Crystal  Symmetry  System  Functional  Remark  Result
Al3Hf  I4/mmm, No. 139  one extra Cl atom, on the Al sublattice, displacing the host Al, D0_22 type  r2SCAN + defect scattering theory  not checked against measurements; less reliable, as a host atom has left its site  Δρ0,avg/c in the dilute limit 30.7 μΩ cm per at.%; dρ_0,a/dc (c → 0) 25.2 μΩ cm per at.%; specific residual resistivity along the c axis (dilute limit) 41.7 μΩ cm per at.%
Zr4Al3  P6/mmm, No. 191  nitrogen–vacancy complex (N_i–V_Al)  RPBE + defect scattering theory  not checked against measurements  Δρ0,avg/c in the dilute limit 44.4 μΩ cm per at.%
scandium trialuminide  Pm-3m, No. 221  nitrogen–vacancy complex (N_i–V_Al)  LAK + defect scattering theory  not checked against measurements  residual resistivity increase per at.% of defects, dilute limit 20.6 μΩ cm per at.%
AuAl  P21/m, No. 11  C at a vacancy of Au near Au on Al's site, replacing one 2e Al atom whose nearest neighbor is Au at 2.61 Å, cell with β = 92°  LAK + defect scattering theory  not checked against measurements; may depend on the cell's size  Δρ0,avg/c in the dilute limit 35.5 μΩ cm per at.%
Al8Mo3  C2/m, No. 12  carbon–vacancy complex (C_i–V_Al), Al vacancy on Wyckoff 4i, NN Mo at 2.55 Å, β = 101°  LAK + defect scattering theory  not checked against measurements; only the initial slope, as a whole at.% may add far less; may not be converged with the cell's size  Δρ0,avg/c in the dilute limit 1580 μΩ cm per at.%
PtAl  P213, No. 198  rearranged defect that replaces one Al with N  LAK + defect scattering theory  not checked against measurements; only the initial slope, as a whole at.% may add far less; may not be converged with the cell's size; less reliable, as a host atom has left its site; spin-orbit coupling would change it  residual resistivity increase per at.% of defects, dilute limit 199 μΩ cm per at.%
ZrAl  Cmcm, No. 63  carbon–vacancy complex (C_i–V_Zr), in a hole beside the vacant site  RPBE + defect scattering theory  not checked against measurements  Δρ0,avg/c in the dilute limit 51.0 μΩ cm per at.%
ScSi  Cmcm  interstitial C next to a vacancy of Sc  PBEsol + defect scattering theory  not checked against measurements; only metastable, as the same atoms are lower as a pair; another form has nearly the same energy  Δρ0,avg/c in the dilute limit 70.4 μΩ cm per at.%